Computed values

monoclinic gallium oxide, Re atom occupying a Ga lattice site, charge +2, spin 1, on the Ga site with 6 O at a mean 2.00 Å, about C1 symmetry, nucleus: Ga with 6 O at 1.90 to 2.12 Å, 3.13 Å from the atom with the most spin by r2SCAN on HSE06 geometries -> ⁶⁹Ga quadrupole coupling constant 16.8 MHz, atomic spin population (Voronoi partitioning) 0.015 electrons
wurtzite gallium nitride, B atom occupying a Ga lattice site adjacent to a Mn atom occupying a Ga lattice site, charge +2, spin 1, about Cs symmetry, nucleus: Ga with 4 N at 1.93 to 2.02 Å, 3.2 Å from the atom with the most spin, mean of 2 alike by PBEsol on HSE06 geometries -> ⁶⁹Ga quadrupole coupling constant 23.1 MHz, atomic spin population (Voronoi partitioning) 0.007 electrons
corundum (alumina), Ga atom occupying an Al lattice site adjacent to a Cu interstitial, charge 0, spin 1/2, about C3 symmetry, nucleus: Ga with 3 O at 1.91 to 1.92 Å and 1 Cu at 2.10 Å, part of the defect and with the most spin by r2SCAN on HSE06 geometries (remark: this charge is never the stable one) -> ⁶⁹Ga quadrupole coupling constant -52.6 MHz, atomic spin population (Voronoi partitioning) 0.325 electrons
cassiterite (tin dioxide), Ga atom occupying a Sn lattice site adjacent to an In atom occupying a Sn lattice site, charge -1, spin 1/2, about Cs symmetry, nucleus: Ga with 6 O at 1.91 to 2.13 Å, part of the defect, 2.13 Å from the atom with the most spin by PBEsol on HSE06 geometries -> ⁶⁹Ga quadrupole coupling constant -6.49 MHz, atomic spin population (Voronoi partitioning) -0.006 electrons